1. amorphous phase of In-Ga-Zn-O with 2:1:2 cation stoichiometry, O atom (neighbours Zn at 1.89 Å (which has 4 O), Zn at 1.94 Å (4 O), In at 2.08 Å (5 O)), defect-free, quenched sample 1, 1 eV broadening, energy scale calibrated to ZnO's measured peak: LAK with a full core hole on r2SCAN geometries (remark: not checked against measurements; a learned potential made the glass) X-ray absorption cross-section σ at O K-edge peak 1 of 3 0.85 Mb, O K-edge absorption cross section at the 2nd of 3 peaks 0.87 Mb, absolute height of the 3rd of 3 oxygen K-edge absorption peaks 0.42 Mb
2. amorphous phase of In-Ga-Zn-O with 4:1:1 cation stoichiometry, O atom (neighbours Ga at 1.94 Å (which has 6 O), In at 2.16 Å (6 O), In at 2.26 Å (6 O), In at 2.55 Å (6 O)), defect-free, quenched sample 4, 1 eV broadening, energy scale calibrated to ZnO's measured peak: LAK with a full core hole on r2SCAN geometries (remark: not checked against measurements; a learned potential made the glass) X-ray absorption cross-section σ at O K-edge peak 1 of 3 0.90 Mb, O K-edge absorption cross section at the 2nd of 3 peaks 0.71 Mb, absolute height of the 3rd of 3 oxygen K-edge absorption peaks 0.75 Mb
3. InGaZnO$_4$ (amorphous, low density, 5.53 g/cm³), O atom (neighbours In at 2.03 Å (which has 6 O), In at 2.04 Å (5 O), In at 2.19 Å (5 O)), defect-free, quenched sample 4, 1 eV broadening, energy scale calibrated to ZnO's measured peak: r2SCAN with half a core hole (remark: not checked against measurements; a learned potential made the glass) X-ray absorption cross-section σ at O K-edge peak 1 of 5 0.71 Mb, O K-edge absorption cross section at the 2nd of 5 peaks 0.84 Mb, absolute height of the 3rd of 5 oxygen K-edge absorption peaks 0.91 Mb, absolute height of the 4th of 5 oxygen K-edge XAS peaks 0.79 Mb, absolute height of the 5th of 5 oxygen K-edge XAS peaks 0.36 Mb
4. amorphous phase of In-Ga-Zn-O with 1:1:2 cation stoichiometry, O atom (neighbours Ga at 1.86 Å (which has 4 O), In at 2.08 Å (5 O), In at 2.09 Å (5 O)), defect-free, quenched sample 3, 1 eV broadening, energy scale calibrated to ZnO's measured peak: r2SCAN with a full core hole (remark: not checked against measurements; a learned potential made the glass) X-ray absorption cross-section σ at O K-edge peak 1 of 2 1.21 Mb, O K-edge absorption cross section at the 2nd of 2 peaks 0.94 Mb
5. amorphous phase of In-Ga-Zn-O with 5:1:3 cation stoichiometry, O atom (neighbours Zn at 1.98 Å (which has 5 O), Zn at 2.06 Å (4 O), In at 2.13 Å (5 O), In at 2.17 Å (6 O)), defect-free, quenched sample 1, 1 eV broadening, energy scale calibrated to ZnO's measured peak: r2SCAN with half a core hole (remark: not checked against measurements; a learned potential made the glass) X-ray absorption cross-section σ at O K-edge peak 1 of 3 1.08 Mb, O K-edge absorption cross section at the 2nd of 3 peaks 1.22 Mb, absolute height of the 3rd of 3 oxygen K-edge absorption peaks 0.77 Mb
6. amorphous phase of In-Ga-Zn-O with 1:3:6 cation stoichiometry, O atom (of a hydroxyl; neighbours Zn at 2.03 Å (which has 4 O), Zn at 2.11 Å (5 O), In at 2.28 Å (5 O); H at 1.002 Å; 1.0 Å from the defect) at interstitial H (charge +1; as a hydroxyl; nearest metals Zn at 2.4 Å, Zn at 2.5 Å, Zn at 2.7 Å, Ga at 2.9 Å and In at 2.9 Å), 1 eV broadening, energy scale calibrated to ZnO's measured peak: r2SCAN with a full core hole (remark: not checked against measurements; a learned potential made the glass) X-ray absorption cross-section σ at O K-edge peak 1 of 3 1.18 Mb, O K-edge absorption cross section at the 2nd of 3 peaks 1.60 Mb, absolute height of the 3rd of 3 oxygen K-edge absorption peaks 0.39 Mb
7. amorphous In-Ga oxide (In:Ga = 3:1), O atom (neighbours Ga at 1.91 Å (which has 5 O), In at 2.23 Å (6 O), In at 2.25 Å (6 O), In at 2.36 Å (5 O)), defect-free, quenched sample 1, rearranged to a lower form, 1 eV broadening, energy scale calibrated to ZnO's measured peak: r2SCAN with a full core hole (remark: not checked against measurements; a learned potential made the glass) X-ray absorption cross-section σ at O K-edge peak 1 of 2 1.49 Mb, O K-edge absorption cross section at the 2nd of 2 peaks 0.87 Mb
8. amorphous In-Ga-Zn oxide (In:Ga:Zn = 1:2:1), O atom (neighbours Ga at 1.83 Å (which has 4 O), In at 2.10 Å (6 O), In at 2.14 Å (5 O)), defect-free, quenched sample 4, 1 eV broadening, energy scale calibrated to ZnO's measured peak: LAK with a full core hole on r2SCAN geometries (remark: not checked against measurements; a learned potential made the glass) X-ray absorption cross-section σ at O K-edge peak 1 of 4 1.00 Mb, O K-edge absorption cross section at the 2nd of 4 peaks 0.66 Mb, absolute height of the 3rd of 4 oxygen K-edge absorption peaks 0.42 Mb, absolute height of the 4th of 4 oxygen K-edge XAS peaks 0.40 Mb